Simulation summary

(100)-oriented IrIn2O6 surface (Pnnm, No. 58), 10.0 Å thick
functional: r2SCAN+D3(BJ)-ATM
density of states N(E) averaged over approximately EF ± 0.2 eV: 0.585 states/eV per atom